Computed values

With DFT (r2SCAN), we obtain for Ti3O5 (C2/m) (remark: the magnetic order is undecided) an absolute DOS spin polarization at E_F of 24 %.